Computed values

When the barium rhodium iridium antimonide BaRhIrSb$_2$ (No. 119) is calculated with r2SCAN+rVV10, the mean Ba Bader volume is 27.4 Å³, the mean Rh Bader volume is 19.6 Å³, the mean Ir Bader volume is 23.2 Å³ and the mean Sb Bader volume is 26.2 Å³.

We ran r2SCAN+rVV10 on the Ca-Pd-Bi compound CaPdBi$_2$ (No. 129) and found that its reflectance dip wavelength is 430 nm and its minimum reflectance of the dip is 32 %.

When the potassium gold fluoride K$_5$AuF$_8$ (No. 82) is calculated with HSE06, the calculated E$_{gap}$ is 3.8 eV.

When the potassium indium neptunium sulfide K$_4$InNp$_3$S$_8$ (No. 166) is calculated with r2SCAN+rVV10, the E$_f$ is -1.7 eV/atom.

We ran r2SCAN+rVV10 on the lanthanum bismuth sulfide LaBiS (No. 129) and found that its magnitude of e²qQ/h at the Bi site is 910 MHz, its highest NQR transition frequency for Bi is 152 MHz, its electric field gradient V$_{zz}$ at S is -3.46 ×10²¹ V/m², its EFG asymmetry (S) is 0.00, its magnitude of e²qQ/h at the S site is 5.80 MHz and its highest NQR transition frequency for S is 2.90 MHz.

We ran r2SCAN+rVV10 shifted to the HSE06 gap on Rb4LaNp3S8 (R-3m) and found that its long-wavelength refractive index is 2.31, its optical permittivity ε$_{opt}$ is 5.36, its optical constant n at 589 nm is 2.63, its long-wavelength Δn is 0.329, its birefringence value (Δn) at λ = 589 nm is 0.590 and its threshold energy for direct absorption of 1 per micrometer is 1.65 eV.

When the thallium silver hafnium chloride TlAg$_2$HfCl$_8$ (No. 2) is calculated with r2SCAN+rVV10, the net magnetization is 0.0 μ_B/atom.

When AcGeSbO$_6$ (No. 163) is calculated with r2SCAN, the electric field gradient V$_{zz}$ at Ac is -29.8 ×10²¹ V/m², the EFG asymmetry (Ac) is 0.00, the electric field gradient V$_{zz}$ at Ge is 0.62 ×10²¹ V/m², the EFG asymmetry (Ge) is 0.00, the magnitude of e²qQ/h at the Ge site is 2.92 MHz and the highest NQR transition frequency for Ge is 0.487 MHz.

We ran r2SCAN+rVV10 on the rubidium magnesium chloride Rb$_3$Mg$_2$Cl$_7$ (No. 139) and found that its incompressibility is 30 GPa.

We ran r2SCAN on VCrPd (P4/nmm) and found that its interband contribution to ε$_2$ at 3 eV is 23 and its interband contribution to ε$_2$ at 5 eV is 9.5.

When the Sr-Zn-Ga compound Sr$_2$Zn$_5$Ga$_3$ (No. 115) is calculated with r2SCAN, the average volume per atom is 20 Å^3/atom.

When the barium yttrium iron oxide Ba$_3$YFe$_2$O$_8$ (No. 164) is calculated with r2SCAN+U, the average QTAIM charge of Ba is 1.59 e, the average QTAIM charge of Y is 2.19 e, the average QTAIM charge of Fe is 1.77 e and the average QTAIM charge of O is -1.31 e.